At the r²SCAN level, the (110) surface of potassium thioantimonate (I-43m) shows an E<sub>surf</sub> of 0.26 J m-2. At the r²SCAN level, the (111) surface of MoTiN<sub>2</sub> (Pmmn) shows an E<sub>surf</sub> of 2.23 J m-2. According to r²SCAN, the (111) surface of ordered W<sub>0.25</sub>Mo<sub>0.75</sub> (Fm-3m) has an E<sub>surf</sub> of 3.33 J m-2. According to r²SCAN, the (010) surface of Zr<sub>2</sub>Sc<sub>6</sub>N (C2/c) has an E<sub>surf</sub> of 1.23 J m-2. According to r²SCAN, the (0001) surface of Ni<sub>5</sub>Si<sub>3</sub> (P6<sub>3</sub>/mcm) (no spin) has an E<sub>surf</sub> of 1.57 J m-2. According to r²SCAN, the (110) surface of Hg<sub>27</sub>AsS<sub>26</sub> (F-43m) has an E<sub>surf</sub> of 0.25 J m-2. According to r²SCAN, the (11-1) surface of GeSi2S6 (C2/c) has an E<sub>surf</sub> of 0.17 J m-2. At the r2SCAN+rVV10 level, the (001) surface of Y2BiO (P4/nmm) shows an E<sub>surf</sub> of 0.81 J m-2. At the r2SCAN+rVV10 level, the (110) surface of chalcopyrite copper gallium telluride shows an E<sub>surf</sub> of 0.50 J m-2. At the r2SCAN+rVV10 level, the (013) surface of Ca2PdZn2 (Immm) shows an E<sub>surf</sub> of 0.91 J m-2. At the r²SCAN level, the (001) surface of Ca3Pt2Cu (Pnma) shows an E<sub>surf</sub> of 0.84 J m-2. According to r²SCAN, the (-111) surface of ScAg<sub>16</sub>Y<sub>15</sub>Se<sub>32</sub> (P1) has an E<sub>surf</sub> of 0.56 J m-2.